Calculated properties

When chromium molybdenum oxide (Cr2Mo4O9) (P-3) is calculated with r2SCAN+U, the density is 6.25 g/cm³ and the energy above competing phases is 6 meV/atom.
We ran r2SCAN+rVV10 on La4CuP4O (Cm) and found that its density is 5.42 g/cm³, its energy above competing phases is 79 meV/atom, its cohesive energy is 5.63 eV/atom and its states at Fermi level is 0.13 per eV per atom.